With PBE+D3(BJ), we obtain for a sheet of epsilon-InSe (space group P-6m2) (1 layer) a cleavage energy Ecl of 0.3 J/m².
With PBE, we obtain for the W_i⁰ defect in NbWS2Se2 (space group #187) (24-atom cell) a density of states within about 0.4 eV of the Fermi energy of 0.382 states/eV per atom.
Calculations on a neutral Pb vacancy (site 3 of 3) in Pb3ZrTi2O9 (space group P4mm) (30-atom cell) with PBEsol (remark: doubtful: the moment doesn't fit the electron count, so bands are partly filled on this k-mesh) yield a calculated widest band gap in the vicinity of the Fermi level of 1.599 eV and a calculated highest occupied to lowest unoccupied eigenvalue gap of 0.000 eV.
Calculations on the V_Sn⁰ defect in SnSiO4 (space group #141) (36-atom cell) with PBE yield a calculated highest occupied to lowest unoccupied eigenvalue gap of 0.000 eV.
Calculations on the (11-20) surface of MgCd2PAs (space group P3m1) (4.2 Å film) with LDA (remark: doubtful: it includes the strain energy of another functional's geometry) yield a surface energy σ of 0.7 J/m².
With MACE-MPA-0 (machine-learned potential), we obtain for CuAgCo (space group #11) a G_VRH of 44.39 GPa and a Young's modulus (Voigt–Reuss–Hill average) of 118.5 GPa.
Calculations on the (001) face of NbTa2C3 (space group #139) (6.7 Å film) with PBEsol yield a mean NN distance of 2.152 Å, a separation of the film's two opposite outermost atomic planes of 4.627 Å and a shortest nearest-neighbor distance of 2.074 Å.
Calculations on Li2NbBiO6 (space group R-3) with PBEsol (remark: without LO-TO splitting) yield a highest Γ-point phonon frequency of 750 cm-1.
With PBEsol, we obtain for beta-Nb2N (space group P-31m) a density of states within about 0.2 eV of the Fermi energy of 0.388 states/eV per atom.
With RPBE, we obtain for the (001) surface of TiNiSi2 (space group Pmmn) (14.5 Å film) a calculated band gap Eg of 0.0 eV.
With PBEsol, we obtain for NbHf3N4 (space group #12) a lattice parameter a of 10.44 Å, a b-axis lattice constant of 3.150 Å, a c-axis lattice parameter of 5.510 Å and a β (conventional cell) of 100.4 degrees.
Calculations on AlSb (space group #63) with LDA yield a density of states within about 0.4 eV of the Fermi energy of 0.378 states/eV per atom.
Calculations on the (100) face of Al4Cu3 (space group #12) (8.7 Å film) with EAM (force field) yield a surface energy σ of 1.2 J/m².
With HSE06, we obtain for wurtzite CuCl (space group P63mc) a calculated band gap Eg of 2.4 eV. As measured, CuCl (F-43m) has a band gap of 3.4 eV (direct).
With LDA, we obtain for the (100) face of NbTaO5 (space group #31) (5.7 Å film) a mean NN distance of 1.869 Å, a separation of the film's two opposite outermost atomic planes of 5.167 Å and a shortest nearest-neighbor distance of 1.818 Å.
With PET-MAD-S 1.6 (machine-learned potential), we obtain for Br substituting for Se in a sheet of GeSb2SeTe3 (1 in 4) an energy of substitution of -0.7 eV.